Computed values

formula & symmetry & system & functional & remark & result \\
\hline
orthorhombic La$_2$TaN$_3$O & No. 71 & (100)-oriented surface, 5.9 Å thick & r²SCAN+rVV10 & - & IP 2.86 eV \\
monoclinic NiV$_2$Se$_4$ (nickel vanadium selenide) & No. 12 & (010)-oriented surface, 6.7 Å thick & HISS & - & DOS within ~0.2 eV of E$_F$ 0.172 states/eV per atom \\
triclinic PtAu$_5$Sn$_6$Sb$_6$ (platinum gold tin antimonide) & No. 1 & widely separated impurity pair & HSE06 hybrid DFT & doubtful & DOS within ~0.4 eV of E$_F$ 0.424 states/eV per atom \\
orthorhombic YbPtGe (ytterbium platinum germanide) & No. 62 & (010)-oriented surface, 8.7 Å thick & r2SCAN meta-GGA & - & mean nearest-neighbour distance 2.664 angstrom; extent of the slab's atomic coordinates along the surface normal 6.814 angstrom; minimum interatomic distance 2.500 angstrom \\
monoclinic MgZrTiO$_5$ (magnesium zirconium titanium oxide) & No. 12 & (100)-oriented surface, 10.0 Å thick & SevenNet-l3i5 (machine-learned potential) & - & surface formation energy 1.17 J m⁻² \\
Heusler FeCo$_2$Ga & - & Ir substitutional on Ga (Ir$_\text{Ga}$), substitution level 1/8 & r2SCAN meta-GGA & - & lattice parameter a 5.705 angstrom; mean dopant–neighbour distance over the 8 closest atoms 2.465 angstrom; volume change per atom 1.798 % \\
hexagonal Na$_3$LiB$_4$C$_4$ & No. 187 & - & DFT (PBEsol) & - & ΔE$_f$ -0.09 eV/atom \\
PtNiRu2 & P4mm & - & DFT (PBEsol) & - & volume per atom 13.1 A^3/atom \\
tetragonal Mg$_9$InSn$_2$ intermetallic & No. 123 & neutral interstitial Sn (Sn$_\text{i}$), 24-atom supercell, referenced to the pure elements & r²SCAN+SOC & doubtful: it includes the strain energy of another functional's geometry & E$_f$ 2.25 eV \\
monoclinic CaCoS$_2$O$_8$ & No. 12 & neutral vacancy on the O sublattice (V$_\text{O}$) (site 2 of 3), 36 atoms/cell & optB88-vdW & - & cell spin magnetic moment 9 Bohr magnetons; highest spin moment of any atom 2.616 Bohr magnetons \\
TaAu4 & C2/m & - & HSE06 hybrid DFT & - & DOS within ~0.4 eV of E$_F$ 0.504 states/eV per atom \\
monoclinic BaSrRhO$_3$ (barium strontium rhodium oxide) & No. 12 & (100)-oriented surface, 19.6 Å thick & HSE06 hybrid DFT & - & calculated VBM–CBM gap 0.00 eV \\
monoclinic PdAgF$_4$ (palladium silver fluoride) & No. 14 & (001)-oriented surface, 11.2 Å thick & r2SCAN meta-GGA & - & IP 6.98 eV \\
orthorhombic TiIrSi (titanium iridium silicide) & No. 62 & W substitutional on Ti (W$_\text{Ti}$), substitution level 1/8 & MVS & - & DOS within ~0.4 eV of E$_F$ 0.517 states/eV per atom \\
orthorhombic Ti$_2$C (titanium carbide) & No. 62 & (100)-oriented surface, 9.9 Å thick & r2SCAN meta-GGA & - & surface formation energy 2.78 J m⁻² \\
Y2HfZrN4 & P2/m & neutral Zr-on-Hf antisite, 32-atom cell, from the pure elements & r²SCAN+SOC & doubtful: it includes the strain energy of another functional's geometry & E$_f$ -0.03 eV \\
hexagonal MgRuAs (magnesium ruthenium arsenide) & No. 189 & (10-10)-oriented surface, 11.6 Å thick & DFT (PBEsol) & - & DOS within ~0.2 eV of E$_F$ 0.592 states/eV per atom \\
tetragonal Ti$_3$WAl$_2$ intermetallic & No. 123 & Mo substitutional on W (Mo$_\text{W}$), substitution level 1/4 & MS1 & doubtful: it includes the strain energy of another functional's geometry & ΔE$_{sub}$ -0.25 eV \\
Sr2AsBr & I41/amd & - & r2SCAN meta-GGA & - & volume per atom 32.8 A^3/atom \\
tetragonal Tl$_2$SeI$_4$ & No. 139 & (101)-oriented surface, 11.7 Å thick & HSE06 hybrid DFT & - & EA 3.64 eV \\
tetragonal HfZrAg intermetallic & No. 123 & (110)-oriented surface, 4.5 Å thick & DFT (PBEsol) & - & E$_{vac}$ − E$_F$ 3.97 eV \\
orthorhombic YRhGa intermetallic & No. 62 & (010)-oriented surface, 4.3 Å thick & DFT (PBEsol) & doubtful & DOS within ~0.2 eV of E$_F$ 0.874 states/eV per atom \\
triclinic CsSnGaF$_6$ (cesium tin gallium fluoride) & No. 1 & neutral vacancy on the F sublattice (V$_\text{F}$) (site 6 of 6), 27-atom supercell, referenced to the pure elements & r2SCAN meta-GGA & doubtful: it includes the strain energy of another functional's geometry & E$_f$ 5.46 eV \\
monoclinic CaGe$_2$O$_5$ & - & Ir substitutional on Ca (Ir$_\text{Ca}$), substitution level 1/4 & DFT-LDA & - & cell spin magnetic moment 1.001 Bohr magnetons; highest spin moment of any atom 0.728 Bohr magnetons \\